DFT results

## C₅H₆O₃ (P2₁/c)
r2SCAN+rVV10 shifted to the HSE06 gap results
direct absorption onset at α = 1 μm⁻¹: 5.62 eV
calculated optical absorption onset relative to Eg: 0.09 eV
direct absorption onset at α = 10 μm⁻¹: 6.35 eV
direct contribution to the absorption coefficient at 589 nm: 0.00 per μm
photovoltaic efficiency limit of a 0.5 μm film from direct optical transitions: 0.0 %

## Rb₆AuI₅ (C2/m)
r2SCAN+rVV10 results
average Bader charge of Rb: 0.82 e
average Bader charge of Au: -0.81 e
average Bader charge of I: -0.82 e

## Mn2CoSb (Imm2)
r2SCAN results
K0: 80 GPa

## Nb₅Sb₄ (I4/m)
r2SCAN results
reflectivity at 450 nm: 46 %
reflectivity at 550 nm: 48 %
reflectivity at 633 nm: 50 %
reflectivity at 650 nm: 50 %

## VRh₆Zn₅ (Cmmm)
r2SCAN results
absorptive part of the interband relative permittivity at 0.5 eV: 65
absorptive part of the interband relative permittivity at 0.75 eV: 42
absorptive part of the interband relative permittivity at 1 eV: 35
absorptive part of the interband relative permittivity at 1.25 eV: 33
absorptive part of the interband relative permittivity at 1.5 eV: 33
absorptive part of the interband relative permittivity at 2 eV: 28

## Au₄Sb (Imma)
r2SCAN results
Au 5d partial density of states at the Fermi level per eV per Au atom: 0.076
Sb 5s partial density of states at the Fermi level per eV per Sb atom: 0.054
Sb 5p partial density of states at the Fermi level per eV per Sb atom: 0.46

## Ti2TaAlC2 (P63/mmc)
r2SCAN results
calculated VBM–CBM gap: 0.00 eV

## La₃As₂Te (P-3m1)
r2SCAN+rVV10 results
absorptive part of the interband relative permittivity at 3 eV: 8.0
absorptive part of the interband relative permittivity at 5 eV: 8.3

## CrAm₃N₅ (I4/mcm)
r2SCAN results
magnetic moment: 2.00 μB/atom

## Sc₂CuZn₃ (Pmm2)
r2SCAN results
bare plasma frequency ωpl: 4.59 eV
Fermi velocity vF (rms): 5.17 ×10⁵ m/s
ρ0λ product: 13.0 ×10⁻¹⁶ Ω m²
minimum unscreened plasma frequency: 3.54 eV
maximum Drude plasma frequency: 6.11 eV
ρλ product along the best axis: 7.89 ×10⁻¹⁶ Ω m²

## Sb₂(PO₄)₃ (R-3)
r2SCAN results
valence band effective density of states Nv at room temperature: 1.3e+21 per cm³
separation of the two highest valence bands in the VBM spin channel: 0.01 eV
depth of the opposite-spin valence-band top below the VBM: 2.55 eV

## C₁₂H₉BrClN₃O₃ (Cc)
r2SCAN+rVV10 results
hole mass 6° off the bc-plane normal: 7.6 m_0
effective mass of holes in the b direction: 12 m_0
hole band mass in a direction inclined at 6° to [001]: 17 m_0

## BaFe₂P₄ (I4/mmm)
r2SCAN results
bulk resistivity times mean free path along the axis where the product is largest: 27.1 ×10⁻¹⁶ Ω m²

## BaAuScTe₃ (Pnma)
r2SCAN+rVV10 results
mean Bader atomic volume of barium: 27.4 Å³
mean Bader atomic volume of gold: 23.8 Å³
mean Bader atomic volume of scandium: 11.9 Å³
mean Bader atomic volume of tellurium: 39.7 Å³

## MgPd₅Cu₂ (I4/mmm)
r2SCAN results
remark: metallic, and in good metals electrons carry most of the heat
Pugh's ratio B/G: 3.42
longitudinal elastic wave velocity (vl): 4.70 km/s
transverse acoustic velocity: 2.16 km/s
average speed of sound: 2.43 km/s
Debye temperature: 299 K
minimal lattice thermal conductivity (k_min): 0.86 W/m·K

## Ba₂Cr₂Ti₄O₁₃ (C2/m)
r2SCAN+U results
average Bader charge of Ba: 1.64 e
average Bader charge of Cr: 1.87 e
average Bader charge of Ti: 2.34 e
average Bader charge of O: -1.26 e

## MgAg₂ (Cmcm)
r2SCAN results
L* (CIELAB colour): 91
CIE 1976 a* coordinate: 3
CIELAB b*: 11
metric chroma C*ab: 12

## MnCoP2 (Pmc21)
r2SCAN results
K0: 164 GPa

## Ba₂Pt₃AgIn₄ (P-4m2)
r2SCAN results
bare plasma frequency ωpl: 3.89 eV
Fermi velocity vF (rms): 5.22 ×10⁵ m/s
ρ0λ product: 18.1 ×10⁻¹⁶ Ω m²
minimum unscreened plasma frequency: 3.05 eV
maximum Drude plasma frequency: 4.25 eV
ρλ product along the best axis: 14.7 ×10⁻¹⁶ Ω m²

## Ca₄Cd₃In (I4/mmm)
r2SCAN results
position of the reflectivity dip: 620 nm
reflectance at the dip: 45 %

## Sr₂AgBi₂ (C2/m)
r2SCAN+rVV10 results
absorption cross section per unit volume of a small sphere in water from 400 to 700 nm: 16 μm²/μm³
absorption cross section per unit volume of a small sphere in water from 700 to 1350 nm: 5.0 μm²/μm³

## olivine LiCdPO₄
r2SCAN shifted to the HSE06 gap results
direct absorption onset at α = 1 μm⁻¹: 6.20 eV
calculated optical absorption onset relative to Eg: 0.98 eV
direct absorption onset at α = 10 μm⁻¹: 6.99 eV
direct contribution to the absorption coefficient at 589 nm: 0.00 per μm
photovoltaic efficiency limit of a 0.5 μm film from direct optical transitions: 0.0 %

## Nb4InC2P (P-6m2)
r2SCAN results
L* (CIELAB colour): 76
CIE 1976 a* coordinate: -2
CIELAB b*: 0.00
metric chroma C*ab: 2

## RbTl(CO₃)₂ (C2/c)
r2SCAN results
electron density-of-states effective mass: 0.87 m_0
effective density of states in the conduction band at room temperature: 2e+19 per cm³
energy difference between the first and second conduction bands: 0.13 eV
hole effective mass: 2.7 m_0
mdh*: 5.9 m_0
valence band effective density of states Nv at room temperature: 3.6e+20 per cm³

## C₆H₈Cl₂N₄ (C2/c)
r2SCAN+rVV10 results
energy separation between the two highest valence bands: 0.45 eV

## Y₄Cu₂AuSb₈ (I-42m)
r2SCAN results
average Bader charge of Y: 1.69 e
average Bader charge of Cu: -0.15 e
average Bader charge of Au: -0.88 e
average Bader charge of Sb: -0.70 e

## Co2InSnO6 (R3)
r2SCAN+U shifted to the HSE06 gap results
n∞: 2.19
high-frequency dielectric constant: 4.81
refractive index at a wavelength of 589 nm: 2.29
long-wavelength Δn: 0.051
birefringence Δn at 589 nm: 0.056
νd: 15

## Cu6MgOF11 (P1)
r2SCAN results
enthalpy of formation: -1.90 eV atom⁻¹

## Ba₂Cu₃Au (Fmmm)
r2SCAN results
real part of the dielectric function at 633 nm: -3.9
imaginary relative permittivity (2nk) at 633 nm: 13

## LaPr2N3 (Immm)
r2SCAN shifted to the HSE06 gap results
refractive index along the a axis at 589 nm: 2.65
index of refraction along b at a wavelength of 589 nm: 2.63
index of refraction for c-polarized light (589 nm): 2.65

## Zr₄CoSi (P4/mcc)
r2SCAN results
shortest Co–Co bond length: 2.68 Å
shortest Si–Si bond length: 2.68 Å
nearest-neighbour Zr–Co distance: 2.73 Å

## Sc₂Cr₄Ga₃C₃ (C2/c)
r2SCAN results
electronic density of states at the Fermi level N(EF): 0.34 per eV per atom